Calculated properties

bixbyite indium oxide, substitutional Zn on the In site (Zn_In), on the In site with 6 O neighbours at a mean 2.19 Å, net spin 2 μB at charge +1 and 1 μB at charge 0 / HISS (remark: the same atoms are lower as another defect; the carrier changes its orbital on the way; from an extrapolated curve; such barriers missed their lab check, and real ones can be far lower) / height of the crossing point above the initial-state minimum in the configuration coordinate diagram, electron capture at q = +1: 0.28 eV
lone Os adatom on an octahedrally coordinated (1T) ZrS₂ monolayer / r²SCAN+rVV10 / shortest distance to an S atom at the most stable adsorption site: 2.29 Å / adsorption height at the most stable site, measured from the clean surface's topmost atom: 0.56 Å / Bader charge at the most stable site: 0.15 e / abs(ms) of the adatom from Hirshfeld partitioning, lowest-energy adsorption site: 1.35 μB
CuAu-I ordered In₀.₅Ga₀.₅As, Pt in an interstitial position (Ptᵢ), an ordered alloy, in the lowest form on its migration path / DD-r²SCAN (remark: a rival form or path lies close; not checked against measurements) / lowest eigenvalue of the elastic dipole tensor in charge state 0 (positive for lattice expansion): 6.0 eV / median of the three elastic dipole tensor eigenvalues for the defect with charge 0 (positive when the crystal tends to expand): 7.8 eV / maximum eigenvalue of the elastic dipole tensor Pij for q = 0 (positive = expansive): 10.2 eV
gaseous SnH2(PMe3), name: dihydrido(trimethylphosphine)tin / G0W0@ωB97X-D3(BJ)//ωB97X-D3(BJ) (remark: not checked against measurements) / ionization energy of occupied level 2, counted from the highest, degenerate levels grouped: 9.7 eV / ionization energy of occupied level 3, counted from the highest, degenerate levels grouped: 9.8 eV / ionization energy of occupied level 4, counted from the highest, degenerate levels grouped: 12.7 eV / ionization energy of occupied level 5, counted from the highest, degenerate levels grouped: 14.4 eV / ionization energy of occupied level 6, counted from the highest, degenerate levels grouped: 14.6 eV / ionization energy of occupied level 7, counted from the highest, degenerate levels grouped: 14.9 eV
ZnO in the flat-layer P6_3/mmc-type hexagonal structure (planarity imposed), cation sites 12.5% occupied by In and 6.25% vacant for charge neutrality, stress-free, one quasi-random Zn39In6O48 cell / r²SCAN+rVV10 / effective number of nearest neighbors of Zn: 4.2 / average bond length lav of Zn: 2.013 Å / effective number of nearest neighbors of In: 4.6 / average bond length lav of In: 2.091 Å / effective number of nearest neighbors of O: 4.0 / average bond length lav of O: 2.024 Å
hydroxylated α-cristobalite SiO₂(101) with 4.9 single silanols per nm², reaction O-AlEt2* + OH → O-AlEt(OH)* + Et (ligand's substitution by a radical; following O-H* + AlEt3 → O-AlEt2* + C2H6; the grafted Al is bonded to one O and one OH of the surface), 1.63 nm² cell / HSE06-D3(BJ)//r²SCAN+rVV10 (remark: not checked against measurements; the surface has already gained unpaired spins) / reactant adsorption energy (negative if bound): -2.61 eV
2H-aluminum nitride, substitutional Ga on the Al site paired with substitutional O on the N site (Ga_Al–O_N), charge 0, spin 1/2, about Cs symmetry, nucleus: O with 3 Al at 1.81 to 1.83 Å, part of the defect, 2.51 Å from the atom with the most spin / PBEsol on HSE06 geometries (remark: this charge is never the stable one) / isotropic hyperfine parameter a for ¹⁷O: -181 MHz / anisotropic part b of the ¹⁷O hyperfine interaction (A∥ = a_iso + 2b): -17.0 MHz / ¹⁷O quadrupole coupling constant: 2.59 MHz / local spin population from Voronoi analysis: 0.146 electrons
reaction Ir(cod)(Cp)* + O* → Ir(Cp)* + cyclo[CH(O)CH2CH2CHCHCH2CH2CH]* on Ir(211), cod: 1,5-cyclooctadiene / harmonic transition-state theory on optB88-vdW//rev-vdW-DF2 (remark: the same calculation in rev-vdW-DF2 missed its lab check on barriers; the saddle is only one stage's, and another may be higher; the barrier may be far too high, as the path may not begin at the reactant's lowest pose; DFT didn't follow the whole path) / log10(k_rev/s⁻¹) at 300 °C, per site at unit coverages: -22.8
amorphous ZrO2, reaction Zr-O + H2S → Zr-SH + H-O of one molecule with one Zr-O bond, at one 2.01 Å bond picked for a low transition state, with the attacked Zr bonded to 6 O, and the leaving O to 3 Zr at angles of 99° and 151° to the bond / r²SCAN+rVV10 (remark: this method missed its lab check on reaction energies; a learned potential made the glass; other bonds change too; the search is unsure in glasses with a metal; the attacked bond doesn't fully break) / energy of the product minus that of the free molecule plus the empty glass: 0.33 eV
H-terminated Ge(111) (one H per surface Ge atom), etch step (*Ge)GeH2Cl → *GeH + GeHCl(g) (GeHCl leaving), 1.25 nm² cell / r²SCAN+rVV10 (remark: this method missed its lab check on barriers; the products lie above the transition state; the saddle covers only part of the step) / E_act: 1.53 eV / max(E_later − E_earlier) over all pairs of states on the reaction pathway, desorption included: 1.82 eV
gaseous GaH(NH2), name: amidohydridogallium / binary-encounter-Bethe (BEB) theory on G0W0 levels//ωB97X-D3(BJ) (remark: this method missed its lab check) / peak electron-impact TICS: 6.71 Å²
amorphous InZnO_x (In/Zn = 2/1), O atom (neighbours In at 2.10 Å (which has 5 O), In at 2.12 Å (4 O), Zn at 2.18 Å (4 O), In at 2.27 Å (5 O); 2.89 Å from the defect) at an O vacancy (charge 0; the missing O was bonded to 3 In and 1 Zn; nearest metals In at 1.2 Å, In at 2.2 Å, In at 2.4 Å, Zn at 2.6 Å and In at 3.6 Å) / HSE06 ΔSCF on r²SCAN geometries (remark: not checked against measurements; a learned potential made the glass; it may ionize in a larger cell) / O 1s core-level binding energy shift relative to the O average in the defect-free film: 0.34 eV